formula, symmetry, case, theory, remark, result
MoRh2Co intermetallic, #139, -, PBEsol, -, average DOS within approximately ±0.4 eV of the Fermi level 0.980 states/eV per atom; spin polarization P close to the Fermi level -18.49 %; maximum spin magnetic moment on a single atom 1.310 Bohr magnetons
PdZn3 intermetallic, #139, "neutral point defect Zn_Pd, 36-atom cell", PBEsol, -, average DOS within approximately ±0.4 eV of the Fermi level 0.205 states/eV per atom
Pt4AuCu intermetallic, #123, "neutral point defect V_Au, 24-atom cell", r2SCAN+SOC, -, average DOS within approximately ±0.4 eV of the Fermi level 1.000 states/eV per atom
NbMo3SSe7, P3m1, "Sb substituting for S, 1 in 4", r2SCAN+rVV10, -, average DOS within approximately ±0.4 eV of the Fermi level 0.287 states/eV per atom
AgBrCl, -, "neutral Ag vacancy in a sheet, 36-atom cell", GFN1-xTB (tight binding), doubtful: it relaxed to a cell whose proportions differ from the given one's by over 8%, average DOS within approximately ±0.4 eV of the Fermi level 0.291 states/eV per atom
Zr4RhCu3 intermetallic, #166, "point defect Pt_Rh, 1 in 4", PBEsol, -, average DOS within approximately ±0.4 eV of the Fermi level 0.877 states/eV per atom
Ca2Rh3NiGa4, P-4m2, "neutral Ca interstitial, 30-atom cell", rMS-RPBEl, -, average DOS within approximately ±0.4 eV of the Fermi level 0.415 states/eV per atom
Ca2Ni4InSi3 (calcium nickel indium silicide), #115, -, AM05, -, average DOS within approximately ±0.4 eV of the Fermi level 0.597 states/eV per atom
Hf4FeZn intermetallic, #123, -, LDA, -, average DOS within approximately ±0.4 eV of the Fermi level 0.847 states/eV per atom
SrMgPtGa2, C2, "Ba substituting for Sr, 1 in 5", BLYP, -, average DOS within approximately ±0.4 eV of the Fermi level 0.491 states/eV per atom
Sr3NbTi2O9, P-3m1, -, PBEsol, -, average DOS within approximately ±0.4 eV of the Fermi level 0.185 states/eV per atom
Ta6OsRu intermetallic, #123, -, mBEEF, -, average DOS within approximately ±0.4 eV of the Fermi level 0.530 states/eV per atom
half-Heusler MgPdSb, F-43m, -, r2SCAN, -, average DOS within approximately ±0.4 eV of the Fermi level 0.384 states/eV per atom
C14 HfMn2, #194, "point defect Ti_Hf, 1 in 12", r2SCAN+rVV10, doubtful, average DOS within approximately ±0.4 eV of the Fermi level 0.749 states/eV per atom; spin polarization P close to the Fermi level -23.70 %; total spin magnetic moment of the cell 58.78 Bohr magnetons; maximum spin magnetic moment on a single atom 3.265 Bohr magnetons
ScNi6P4 (scandium nickel phosphide), #187, -, r2SCAN, -, average DOS within approximately ±0.4 eV of the Fermi level 0.480 states/eV per atom
Rh3CuAl4 intermetallic, #47, "point defect Li_Cu, 1 in 4", PBEsol, -, average DOS within approximately ±0.4 eV of the Fermi level 0.351 states/eV per atom
MgLa2Zn, Fm-3m, -, PBEsol, -, average DOS within approximately ±0.4 eV of the Fermi level 0.927 states/eV per atom
Ba2CoPtO6 (barium cobalt platinum oxide), #139, "point defect W_Pt, 1 in 4", r2SCAN, "not the ground state; doubtful: the run may have ended in a false, metastable or unconverged electronic or spin state", average DOS within approximately ±0.4 eV of the Fermi level 0.383 states/eV per atom; spin polarization P close to the Fermi level -88.78 %; total spin magnetic moment of the cell 18 Bohr magnetons; maximum spin magnetic moment on a single atom 2.956 Bohr magnetons
Sc2Ni3Zn, P63/mmc, -, r2SCAN+rVV10, -, average DOS within approximately ±0.4 eV of the Fermi level 0.600 states/eV per atom
Ti2C (titanium carbide), #227, "neutral point defect C_i, 24-atom cell", PBEsol, -, average DOS within approximately ±0.4 eV of the Fermi level 0.518 states/eV per atom
Ca2Ir3ZnGa4, P-4m2, "Cd substituting for Ga (site 2 of 3), 1 in 16", HSE06, -, average DOS within approximately ±0.4 eV of the Fermi level 0.364 states/eV per atom
Ti3Mo13 intermetallic, #38, -, SOGGA, -, average DOS within approximately ±0.4 eV of the Fermi level 0.634 states/eV per atom
V2RhPt5 intermetallic, #55, -, LDA, -, average DOS within approximately ±0.4 eV of the Fermi level 1.078 states/eV per atom; spin polarization P close to the Fermi level 55.26 %; maximum spin magnetic moment on a single atom 1.208 Bohr magnetons
CoTaNbSe6 (cobalt tantalum niobium selenide), #8, -, rev-vdW-DF2, -, average DOS within approximately ±0.4 eV of the Fermi level 0.676 states/eV per atom